Computed values

Zn7S5SeTe (space group R3m) by r2SCAN -> electronic DOS in a window of about ±0.4 eV centered on the Fermi energy 0.116 states/eV per atom
Zr3Co3Zn2Hg (space group Amm2), -3% (001) biaxial strain by HISS -> electronic DOS in a window of about ±0.4 eV centered on the Fermi energy 0.331 states/eV per atom, spin polarization near the Fermi level 14.55 %, highest spin moment of any atom 1.813 μ_B